First-principles data

Crystal & Space group & Method & Δn(ω→0) in the IPA & Independent-particle refractive index in the long-wavelength limit \\
\hline
ZrO(O2) & P21/m & r2SCAN with independent particles and G0W0's gap, at long wavelengths & 0.172 & 1.92 \\
strontium gold oxide (Sr$_{2}$AuO$_{3}$) & C2/m & r2SCAN with independent particles and HSE06's gap, at long wavelengths & 0.623 & 2.38 \\